When a Ti dopant on a La site (TiLa) in hexagonal lanthanum oxide (space group P-3m1, #164) (sublattice concentration 1/18) is calculated with BLYP, the total spin magnetic moment of the cell is 1 μ_B and the highest spin moment of any atom is 0.484 μ_B.

We ran HLE16 on Fe substituting for Cd in rock-salt CdS (space group Fm-3m) (1 in 27) (remark: doubtful: the moment doesn't fit the electron count, so bands are partly filled on this k-mesh) and found that its total spin magnetic moment of the cell is 4.369 μ_B and its highest spin moment of any atom is 3.548 μ_B.

We ran PBEsol+SOC on a P dopant on a S site (PS) (site 1 of 5) in Pt1 S5 Se3 Sn3 (space group Pm, #6) (sublattice concentration 1/10) (remark: doubtful: the moment doesn't fit the electron count, so bands are partly filled on this k-mesh) and found that its total spin magnetic moment of the cell is 0.860 μ_B, its highest spin moment of any atom is 0.158 μ_B and its max. abs. orbital moment on a single atom is 0.003 μ_B.

We ran DFT (r2SCAN) on a neutral Rh vacancy in Ba3Rh2BiO9 (space group P-3m1) (30-atom cell) (remark: doubtful: the moment doesn't fit the electron count, so bands are partly filled on this k-mesh) and found that its total spin magnetic moment of the cell is 6.875 μ_B and its highest spin moment of any atom is 1.255 μ_B.

We ran r2SCAN+rVV10 on a Mn dopant on a W site (MnW) in cubic tungsten trioxide (sublattice concentration 1/8) (remark: doubtful: the cell isn't fully relaxed) and found that its total spin magnetic moment of the cell is 5 μ_B and its highest spin moment of any atom is 2.566 μ_B.

We ran DFT (PBEsol) on a neutral Li vacancy (site 2 of 3) in Li3RuO4 (space group P2/c) (32-atom cell) (remark: doubtful: the moment doesn't fit the electron count, so bands are partly filled on this k-mesh) and found that its total spin magnetic moment of the cell is 0.655 μ_B and its highest spin moment of any atom is 1.288 μ_B.

When a neutral Ga vacancy defect (VGa) in orthorhombic gallium(III) selenide (45 atoms/cell) is calculated with r2SCAN+D3(BJ)-ATM (remark: doubtful: the moment doesn't fit the electron count, so bands are partly filled on this k-mesh), the total spin magnetic moment of the cell is 2.044 μ_B and the highest spin moment of any atom is 0.657 μ_B.

When an Al dopant on a Ni site (AlNi) (4-fold site) in Mo3 Ni2 O8 (space group P63mc, #186) (sublattice concentration 1/4) is calculated with DFT (PBEsol), the total spin magnetic moment of the cell is 5 μ_B and the highest spin moment of any atom is 1.452 μ_B.

We ran SCAN+rVV10 on a Br dopant on an O site (Br_O) in wakefieldite (yttrium orthovanadate) (sublattice concentration 1/24) and found that its total spin magnetic moment of the cell is 1.001 μ_B and its highest spin moment of any atom is 0.889 μ_B.

When I substituting for Se (site 3 of 3) in Tl2SiSe3 (space group P-1) (5.56% I) is calculated with DFT (r2SCAN), the total spin magnetic moment of the cell is 1 μ_B and the highest spin moment of any atom is 0.247 μ_B.

We ran DFT (PBEsol) on a Be dopant on a Ni site (BeNi) in awaruite (Ni3Fe) (sublattice concentration 1/24) (remark: doubtful) and found that its total spin magnetic moment of the cell is 37.41 μ_B.

When the neutral O interstitial (O_i) in Mn1 Sb4 Se7 (space group C2/m, #12) (36 atoms/cell) is calculated with DFT (r2SCAN) (remark: not the ground state; doubtful: the moment doesn't fit the electron count, so bands are partly filled on this k-mesh), the total spin magnetic moment of the cell is 13.5 μ_B and the highest spin moment of any atom is 4.389 μ_B.